Calculated properties

Crystal; System; Functional; Remark; ΔΔE_TS (covered − clean, each vs. gas phase) [eV]
the reaction N2O* → N2* + O* on Ru(0001) precovered with 1.3 cod per nm²; 1.59 nm² cell, cod: 1,5-cyclooctadiene; r2SCAN+rVV10//rev-vdW-DF2; "the same calculation in rev-vdW-DF2 missed its lab check on clean surfaces' barriers; the clean surface's value is doubtful; the clean surface's cell may differ in width"; -0.04